Simulation summary

Q: What does DFT (PBE) give for MgSb<sub>4</sub>Zn<sub>5</sub> [P-42m] (under an applied pressure of 3 GPa)?
A: The ΔV/V<sub>0</sub> is -5.887 %.